{"formula": "Ti2NiGa", "sg": "P4/mmm", "xc": "PBEsol", "lowest zone-center optical phonon frequency (negative if imaginary) [cm-1]": 131.0, "e-ph resistivity at 300 K (I ∥ ab) [uOhm cm]": 28.75, "ρ_c (phonon-limited, 300 K) [uOhm cm]": 24.24, "electron-phonon coupling constant λ": 0.376, "electron mean free path λ (300 K) [nm]": 4.547}